First-principles data

We ran rev-vdW-DF2 on RuCp2 adsorbed on Ru(10-15) precovered with 1.8 (Cp) per nm² (1.69 nm² cell) (remark: this method missed its lab check on clean surfaces; an adsorbed state may be short-lived; it binds differently on the clean surface) and found that its change in adsorption energy from the clean surface (positive if weaker) is 1.33 eV.

When Br-precovered Mo(110) (6.2 Br per nm²) with adsorbed H₂ (1.12 nm² cell) is calculated with RPBE//rev-vdW-DF2 (remark: the same calculation in rev-vdW-DF2 missed its lab check on clean surfaces; it may split as it lands), the change in adsorption energy from the clean surface (positive if weaker) is 0.14 eV.

We ran r²SCAN+rVV10//rev-vdW-DF2 on the N₂H₄ adsorbate on Rh(111) precovered with acetylacetonate (acac) at an areal density of 1.3 nm⁻² (1.57 nm² cell, acac: acetylacetonate) (remark: the same calculation in rev-vdW-DF2 missed its lab check on clean surfaces; the slab's lower magnetic state isn't used; the clean surface's cell may differ in width) and found that its change in adsorption energy from the clean surface (positive if weaker) is -0.26 eV.